Calculated properties

Formula, Symmetry, Case, Theory, Remark, Result
boundary diffusion of Zr in fcc Al along the Σ11 (113)[11̄0] symmetric tilt boundary, -, -, DFT (r2SCAN), this method missed its lab check, "total activation energy for diffusion along [11̄0] 1.52 eV; total activation energy for diffusion along [332̄] 2.00 eV; activation energy in the easiest direction minus the bulk value -0.39 eV; lowest grain-boundary diffusion activation energy relative to bulk, including the segregation energy -0.85 eV"
the reaction CH3CH2I* → CH3CHI* + H* on Ru(0001) precovered with 1.9 chd per nm², -, "1.59 nm² cell, chd: 1,3-cyclohexadiene", optB88-vdW//rev-vdW-DF2, "the same calculation in rev-vdW-DF2 missed its lab check on clean surfaces' barriers; an adsorbed state may be short-lived; only an estimate, as no saddle converged; further bonds break past the saddle; the top lies below the separated reactants or products", reverse activation barrier from the separately adsorbed products -0.88 eV
α-Ga2O3 (R-3c) with Nb on 6.25% of the Ga sites (2.6×10²¹ cm⁻³), -, "periodic array of neutral dopants, at the undoped r2SCAN lattice, no spin-orbit coupling", HSE06 on r2SCAN geometries, not checked against measurements, cell volume times rms matrix element of the dopant potential between conduction states separated by 0.86 Å⁻¹ and lying 1.91 eV from the band edge 17 eV Å³
In-Zn-O in the amorphous phase (In:Zn at. ratio 1:3), -, "O atom (bonded to 2 In and 2 Zn; 3.21 Å from the defect) at an O vacancy holding one H (charge -1; as H on metal; the missing O was bonded to 1 In and 3 Zn; nearest metals Zn at 1.9 Å, Zn at 2.1 Å, Zn at 2.1 Å, In at 2.2 Å and Zn at 3.1 Å)", LAK on r2SCAN geometries, "such values missed their lab check; a learned potential made the glass; it may ionize in a larger cell; metals trap two of the electrons, and in HSE06 such forms are almost never as stable as charge +1", ¹⁷O NMR quadrupolar coupling parameter C_Q 3.01 MHz
Ru₆₀Al₁₅N₂₅ with an amorphous structure, -, melt-quenched, LDA on PBEsol geometries, "its elements have begun to separate, so it may depend on the cell's size; a learned potential made the glass", density of states at the Fermi level 0.72 states/(eV atom)
the gas-phase dissociative electron attachment e⁻ + Nb(iPr)Cl4 → NbCl4⁻ + iPr, -, -, ωB97M-V//ωB97X-D3(BJ), not checked against measurements, thermochemical onset at 0 K -1.37 eV
the reaction CH3CCHCCH3* → CH3CCHCCH2* + H* on Al/Cu-terminated θ-CuAl2(101), -, -, harmonic transition-state theory on optB88-vdW//rev-vdW-DF2, the same calculation in rev-vdW-DF2 missed its lab check on barriers, "log₁₀(k_−1/s⁻¹), reverse step, per site with θ = 1 for each reacting adsorbate, T = 300 °C 5.4"
amorphous InGaZnO_x (In/Ga/Zn molar ratio 4/2/3), -, "O atom (bonded to 2 In and 1 Ga; 2.45 Å from the defect) at an O vacancy holding one H (charge -1; as H on metal; the missing O was bonded to 2 In and 1 Ga; nearest metals In at 1.8 Å, In at 1.8 Å, Ga at 2.1 Å, In at 3.1 Å and Ga at 3.2 Å)", LAK on r2SCAN geometries, "such values missed their lab check; a learned potential made the glass; it may ionize in a larger cell; metals trap two of the electrons, and in HSE06 such forms are almost never as stable as charge +1", ¹⁷O NMR quadrupolar coupling parameter C_Q 3.08 MHz
monoclinic ZrO2, P21/c, "F on O's site next to La on Zr's site, charge +1, spin 1/2, on the O site with 3 Zr at a mean 2.09 Å, about C1 symmetry, nucleus: Zr with 7 O at 2.03 to 2.32 Å, 3.95 Å from the atom with the most spin", PBEsol on HSE06 geometries, "a lower, rearranged state exists; the isotropic part is numerically unsure by about 3 MHz; the isotropic part lacks core polarization", a_iso(⁹¹Zr) -2.71 MHz
amorphous Y₂Si₂O₇ network, -, "one He atom, at one cell's bottleneck, in a ring of 2 Y, 2 Si and 4 O atoms, centred 1.67 Å from the nearest atom of the undisturbed glass, closest contact He to O 2.11 Å, at the transition state", r2SCAN+rVV10, a learned potential made the glass, atoms-in-molecules (AIM) charge on helium -0.05 e; largest atomic displacement u_max (glass atoms only) 0.47 Å; glass-network distortion energy ΔE_dist 0.32 eV
one Ga atom on free-standing monolayer 1H-WS2 with O in place of one S of the upper face, -, at the transition state for passing through, r2SCAN+rVV10, -, "z − z_mid, with z_mid the mid-plane of the sheet -1.41 Å; Bader partial charge of gallium 0.79 e; Ga magnetic moment (Hirshfeld) 0.01 μB; total spin moment of the cell 1 μB; distance of closest approach between Ga and S atoms 2.10 Å; distance of closest approach between Ga and W atoms 2.35 Å"
perovskite SrZrO₃ with 1 Sc substituting for Zr and 1 H interstitial per 8 formula units, -, "lowest arrangement found, stress-free, space group P1, pseudocubic axes a ≤ b ≤ c", DFT (LDA), "not checked against measurements; the cell is polar, so this may be a frozen ferroelectric's response; includes local shifts around the defects", point-charge polarization with formal ionic charges 2.3 μC/cm2
hexagonal niobium disilicide (NbSi₂), P6₂22, "rhodium diffusing by the vacancy mechanism, on Nb's site, paired with a vacancy of Nb", DFT (r2SCAN), this method missed its lab check; an upper bound, diffusion activation energy at constant vacancy concentration 4.55 eV
CCCH₂CH₂CH(O)CO* → CCCH₂CH₂CHO* + CO* on Ir(100), -, -, harmonic transition-state theory on rev-vdW-DF2, this method missed its lab check on barriers, "base-10 logarithm of the forward reaction rate constant in s⁻¹ at 200 °C 8.0; base-10 logarithm of the forward reaction rate constant in s⁻¹ at 300 °C 9.1; base-10 logarithm of the forward reaction rate constant in s⁻¹ at 400 °C 9.8; log₁₀(k_−1/s⁻¹), reverse step, per site with θ = 1 for each reacting adsorbate, T = 300 °C -2.6"
amorphous Ga2O3, -, "O atom (bonded to 3 Ga; 2.38 Å from the defect) at an O vacancy (charge 0; the missing O was bonded to 4 Ga; nearest metals Ga at 1.2 Å, Ga at 1.7 Å, Ga at 2.2 Å, Ga at 2.5 Å and Ga at 3.5 Å)", DFT (r2SCAN), not checked against measurements; a learned potential made the glass; with the core hole its sign may differ, "O 1s binding energy shift in the initial-state approximation, relative to the O mean in the pristine film 0.13 eV; defect-induced initial-state shift in the O 1s binding energy of the same atom 0.42 eV"
c-boron nitride, -, "(O_N + V_N) complex, charge +1, spin 1/2, about Cs symmetry, nucleus: B with 2 N at 1.56 Å and 1 B at 1.93 Å, with the most spin", hybrid DFT (HSE06), this charge is never the stable one; in a test radical the isotropic part was over 25% off the all-electron value, smallest-magnitude principal value of the ¹¹B hyperfine tensor -5.49 MHz; intermediate-magnitude principal value of A(¹¹B) -6.18 MHz; boron-11 HFC principal value (largest in magnitude) 81.6 MHz; core contribution to A_iso(¹¹B) -40.0 MHz
"2D SnSiS₂ (SnS prototype), top Si+S, bottom Sn+S", -, "lowest form kept from a search in a 2×2 cell, on the polar form's lattice, space group P1", r2SCAN+rVV10, "not checked against measurements; only roughly relaxed, and may have returned to the polar or another known form", magnitude of the vacuum-level difference across it 0.92 V; thickness between the outermost atomic planes 3.31 Å
zircon-type hafnium(IV) silicate, -, "(B_Si + V_O) complex, charge 0, spin 1/2, about Cs symmetry, nucleus: Hf with 8 O at 2.12 to 2.29 Å, 6.58 Å from the atom with the most spin", r2SCAN on HSE06 geometries, "hardly checked against measurements for such a metal; the orbital term is left out, and may be large; the isotropic part lacks core polarization", isotropic hyperfine coupling constant of ¹⁷⁷Hf 17.9 MHz; ¹⁷⁷Hf dipolar HFC A_dip (A∥ = A_iso + 2A_dip) 0.61 MHz
monoclinic hafnium(IV) oxide, -, "Feᵢ center, net spin 2 μB at charge 0 and 1 μB at charge -1", hybrid DFT (HSE06), "such barriers missed their lab check, and real ones can be far lower", "classical e⁻ capture barrier (CCD curve crossing, q_initial = 0) 0.04 eV; Marcus barrier for conduction-band electron capture by the 0 charge state 0.03 eV"
amorphous GeSe₂ network, -, "reaction Ge-Se + HBr → Ge-Br + H-Se of one molecule with one Ge-Se bond, at one 2.44 Å bond picked for a low product, with the attacked Ge bonded to 2 Se, and the leaving Se to 2 Ge at an angle of 94° to the bond", PBE0-D3(BJ) on r2SCAN+rVV10 geometries, the same calculation in r2SCAN+rVV10 missed its lab check on reaction energies; a learned potential made the glass, "reaction energy ΔE referenced to the isolated molecule and the bare glass, negative if favorable -0.29 eV"
cubic carborundum (SiC), F4̄3m, "F_C at the C core of the Lomer edge dislocation, Burgers vector 1/2⟨110⟩, line along ⟨110⟩, glide plane (001), core structure: 5/7 ring, one defect per 12.3 Å of line", DFT (r2SCAN), not checked against measurements; an electronic state is unsure; the crystal between the cell's cores is strongly sheared, Fermi level above the bulk VBM at which the defect at the core changes between charge states +1 and 0 1.32 eV; ε(+3/+2) − E_VBM in the bulk 0.66 eV; ε(+2/+1) − E_VBM in the bulk 0.87 eV
"germanium (100) surface (2×1) whose dimers each carry one hydrogen atom and one OH group, with all the groups on the same side of the row", -, "Hf atom (in Cl3Hf; bonded to 3 Cl, and to 2 O of the surface) of reacted HfCl4 (split into Cl3HHfO (with OH from the slab, on O) and Cl (on Ge)), coverage 0.78 per nm²", r2SCAN ΔSCF on r2SCAN+rVV10 geometries, "its lab check passed, but had no case like this; its calibration, in a metal, may not carry over; other products may be lower; less sure, as electrons probably drifted into a level that the hole pulls down; less sure for a transition metal in a compound", "Hf 4f7/2 core ionization energy (relative to the vacuum level of the surface with no adsorbate, calibrated using one experimental peak) 21.74 eV"
wurtzite beryllium monoxide, -, "(F_O + F_O) complex, in its lowest form at each charge", hybrid DFT (HSE06), not checked against measurements, lowest eigenvalue of the elastic dipole tensor in charge state 0 (positive for lattice expansion) 3.6 eV; intermediate eigenvalue of the elastic dipole tensor in charge state 0 (positive for lattice expansion) 13.9 eV; largest principal value of the elastic dipole tensor in charge state 0 (positive for lattice expansion) 19.3 eV
rhombohedral lead zirconate titanate 50/50 (Pb₂ZrTiO₆), R3m, "Fe_Pb center, on the 3a site with 9 O neighbours at a mean 2.77 Å, in the growth that favours it most, with chemical potentials relative to the elements of -0.53 eV for Fe and 0 eV for Pb", r2SCAN with HSE06 band edges, not converged with the cell's size; a lower state may be missing; not checked against measurements, E_form at the VBM (q = -2) 7.87 eV
low-cristobalite SiO₂(101) with 4.9 single silanol groups per square nanometre, -, "reaction O-Ru(C5H5)* + O3 → O-Ru(C5H5O3)* (oxidant's insertion; following O-H* + RuCp2 → O-Ru(C5H5)* + CpH; the grafted Ru is bonded to one O and one OH of the surface), 1.63 nm² cell", transition-state theory on rev-vdW-DF2//r2SCAN+rVV10, not checked against measurements; a barrierless path may exist; a spin crossing wasn't calculated; its electronic state is in doubt; one determinant describes ozone poorly; the surface has already gained unpaired spins, log10 of the rate constant in s⁻¹ from the adsorbed state at 100 °C 1.9; log10 of the rate constant in s⁻¹ from the adsorbed state at 200 °C 4.3; log10 of the rate constant in s⁻¹ from the adsorbed state at 300 °C 5.9; log10 of the rate constant in s⁻¹ from the adsorbed state at 400 °C 7.0
Sn-doped 2H-MoS₂ (P63/mmc) with 4.17% of Mo sites substituted (7.7×10²⁰ cm⁻³), -, "bulk layered crystal, periodic array of neutral dopants, at the undoped r2SCAN+rVV10 lattice, site symmetry mm2, no spin-orbit coupling", HSE06 on r2SCAN+rVV10 geometries, "not checked against measurements; another form is close in energy, and other methods may prefer it", calculated minimum filled-to-empty band gap E_gap of the doped material across the Brillouin-zone sampling points 0.497 eV
a Si dangling bond (backed by two Si and one O) with added F near the interface of HfSiO4 on Si(001), -, "0.6 Å into the Si from interface 2, the lower (001) face of Si against HfSiO4", HISS, "one site in one model; the site was built around H, so may be tight; a lower structure may be missing; not checked against measurements", "reaction energy ΔE for passivation with a reservoir of F₂ molecules (Fermi level in the middle of the silicon band gap, negative when exothermic) -5.47 eV; HF passivation energy E_pass with 1/2 H₂ evolved (E_F = E_v + E_g/2 of Si, exothermic if negative) -2.42 eV"
pristine Mo(110), -, "band of the wag of H bonded to Mo and Si (one mode per cell) at the reacting site after the step SiH3* → SiH2* + H* (earlier: SiH4 dissociates at its bond to H), 1.1 nm² cell", rev-vdW-DF2, not checked against measurements; the product may have lower forms, "integrated IR absorption intensity per cell, polarised along the surface normal 0.0 km/mol"
reaction Hf(MeCp)(NH)* → Hf(MeCp)* + NH* on Hf/N-terminated HfN(100), -, -, rev-vdW-DF2, this method missed its lab check, activation barrier relative to the adsorbed reactant 2.37 eV
amorphous In-Ga-Zn oxide (In:Ga:Zn = 2:1:3), -, "Zn atom (bonded to 4 O; 2.55 Å from the defect) (the lower in coupling of 2 such) at interstitial H (charge -1; as a hydroxyl; nearest metals Zn at 2.6 Å, Zn at 2.6 Å, In at 2.6 Å, In at 2.8 Å and In at 2.8 Å)", DFT (r2SCAN), "such values missed their lab check; a learned potential made the glass; it may ionize in a larger cell; metals trap two of the electrons, and in HSE06 such forms are almost never as stable as charge +1; includes a lasting rearrangement of the glass; the sign means little, as η is near 1", ⁶⁷Zn C_Q -13.7 MHz; electric-field-gradient (EFG) asymmetry η 0.92
zinc-blende GeSi, -, "Ag_Ge center, ordered model, charge -1, no free-carrier scattering, 1e20 defects/cm³", r2SCAN + T-matrix and Boltzmann transport, "this method missed its lab check on dopants that give free carriers; rough, as its electronic state depends on the k-points; the real, disordered material conducts heat much less well; sensitive to a small gap between the defect's levels", "average phonon-defect relaxation rate 1/τ at 0.5 THz, force-constant change only 0.15 ns⁻¹; average phonon-defect relaxation rate 1/τ at 1 THz, force-constant change only 3.3 ns⁻¹; average phonon-defect relaxation rate 1/τ at 1.5 THz, force-constant change only 38 ns⁻¹; average phonon-defect relaxation rate 1/τ at 2 THz, force-constant change only 220 ns⁻¹; average phonon-defect relaxation rate 1/τ at 3 THz, force-constant change only 93 ns⁻¹; average phonon-defect relaxation rate 1/τ at 4 THz, force-constant change only 70 ns⁻¹"
reaction Ru(CO)₅* → Ru(CO)₄* + CO* on Al-terminated RuAl(100) whose surface already holds 6.2 CO per nm², -, 1.61 nm² cell, harmonic transition-state theory on RPBE//rev-vdW-DF2, "may be too fast, as any rise to the separated fragments isn't counted; the reactant is unbound in this method, so this means little", base-10 logarithm of the forward reaction rate constant in s⁻¹ at 200 °C 13.0; base-10 logarithm of the forward reaction rate constant in s⁻¹ at 300 °C 13.1; base-10 logarithm of the forward reaction rate constant in s⁻¹ at 400 °C 13.1